First-principles data

Ba2IrPtSi2 in Cmc21, (100) surface / r2SCAN / γ$_{surf}$ 0.51 J/m²
orthorhombic SnO$_{2}$ (1 1 0) in Pbcn, No. 60 / r2SCAN+rVV10 / γ$_{surf}$ 1.64 J/m²
orthorhombic Hf$_{4}$CuAu$_{3}$ (0 1 1) in Pmm2, No. 25 / PBEsol / γ$_{surf}$ 1.86 J/m²
Ba3FeSi2O8 in C2/m, (310) surface / r2SCAN / γ$_{surf}$ 0.78 J/m²
Zn3Ge5Re4O6N10 in Cm, (20-1) surface / r2SCAN (remark: may be polar) / γ$_{surf}$ 1.76 J/m²
tetragonal Ni$_{3}$Zn$_{2}$Si (1 0 3) in P4/mmm, No. 123, no spin / r2SCAN / γ$_{surf}$ 1.48 J/m²
hexagonal ReOs$_{3}$Ir$_{3}$ (21-30) in P6$_{3}$/m, No. 176 / r2SCAN / γ$_{surf}$ 3.35 J/m²
hexagonal Ni$_{9}$Cu$_{3}$Ge$_{4}$Si$_{2}$ (0001) in P-62m, No. 189, no spin / r2SCAN / γ$_{surf}$ 1.44 J/m²
KSbO3-type Bi$_{3}$Mn$_{3}$O$_{11}$ (1 1 1) / r2SCAN / γ$_{surf}$ 0.92 J/m²
hexagonal Sm$_{2}$BiSb (10-10) in P6$_{3}$/mmc, No. 194 / r2SCAN / γ$_{surf}$ 0.74 J/m²
B-site ordered inverse spinel NiFe$_{2}$O$_{4}$ (2 1 1) in P4$_{1}$22, No. 91 / r2SCAN (remark: may be polar) / γ$_{surf}$ 1.51 J/m²
Ni2Ge in P63/mmc, (11-20) surface, no spin / r2SCAN / γ$_{surf}$ 1.44 J/m²
monoclinic Pt$_{2}$ZnAl (0 0 1) in P2$_{1}$, No. 4 / r2SCAN+rVV10 / γ$_{surf}$ 1.71 J/m²
monoclinic NaTaTe$_{2}$ (0 0 1) in P2$_{1}$/m, No. 11 / r2SCAN+rVV10 / γ$_{surf}$ 0.47 J/m²
Hf5Sb4 in P63/mcm, (10-10) surface / r2SCAN / γ$_{surf}$ 0.84 J/m²
MgBAsO5 in P21/c, (110) surface / r2SCAN / γ$_{surf}$ 0.93 J/m²